Crystal	Space group	System	Functional	Remark	ΔE_sub [eV]
trigonal GeBiSb3Se7	No. 156	Ti-for-Sb substitution (site 2 of 3), 1 in 12	r2SCAN+rVV10	-	-2.19
monoclinic HfZr2TiO8	No. 6	Bi-for-Ti substitution, 1 in 4	vdW-DF-C09	doubtful: it includes the strain energy of another functional's geometry	7.32
Ge4SSe2Te	R3m	Cl substituting for Se (site 1 of 2), 1 in 8	PBE	-	0.33
zinc-blende GaP	-	Sb-for-P substitution, 1 in 27	r²SCAN	-	1.19
rhombohedral Sb	R-3m	As substituting for Sb, 1 in 32	PBEsol	doubtful: it includes the strain energy of another functional's geometry	0.08
trigonal LiAg2	No. 164	Ni-for-Ag substitution, 1 in 18	PET-OMat-S (machine-learned potential)	-	0.74
tetragonal Hf2Au	No. 139	vanadium-for-Hf substitution, under -0.75% of biaxial strain in the (001) plane, 1 in 18	PET-MAD-S 1.6 (machine-learned potential)	-	1.13
Al2Cu	P-3m1	Sn substituting for Al, 1 in 18	PBEsol	-	0.70